At the RPBE//rev-vdW-DF2 level, the reaction Rh(CH3C(O)CHC(CH2)O)(acac)2* → Rh(acac)2* + CH3C(O)CHC(CH2)O* on Rh(111) precovered with 23.5 B per nm² (1.57 nm² cell, acac: acetylacetonate) (remark: the surface itself rearranges; the layer rearranges into a lower form than its reference; the layer has a lower arrangement that the search missed; counts from the reactant's rearranged layer; the search may have missed a lower arrangement of the layer) shows an activation barrier relative to the adsorbed reactant of 0.34 eV.